When K2AuCuSe2 (space group C2/m) (-0.75% (010) biaxial strain) is calculated with PBEsol+D3, the calculated smallest direct gap is 1.519 eV.

We ran HSE06 on LiLuH4 (space group I41/a) and found that its calculated band gap is 3.75 eV.

We ran r2SCAN on Ta2WB6 (space group R-3m) (-1% uniaxial strain along [11-20]) and found that its volume is 9.0 Å³ per atom.

We ran PBEsol on PbCdS2 (space group I-42d) and found that its formation energy is -0.43 eV per atom.

When SnS2 (space group P21/c) is calculated with r2SCAN+rVV10, the calculated band gap is 2.37 eV. Measurements on SnS2 (phase not stated) find a band gap of 2.18 eV (bulk).

When RuO4 (space group C2/c) is calculated with r2SCAN+D3(BJ), the calculated band gap is 2.58 eV.

We ran SevenNet-0 (machine-learned potential) on Cd4ScAlO7 (space group P63/mmc) and found that its lowest optical phonon at the zone centre (negative if imaginary) is 14.17 cm⁻¹.

We ran PET-OMat-S (machine-learned potential) on Cu2Mn2TeO6 (space group C2/m) (remark: not the ground state) and found that its shear modulus (Hill average) is 26.96 GPa, its Young's modulus (Hill average) is 72.49 GPa, its Poisson's ratio (Hill average) is 0.344, its longitudinal speed of sound in a polycrystal is 4.870 km/s, its transverse speed of sound in a polycrystal is 2.373 km/s and its elastic Debye temperature is 325.3 K.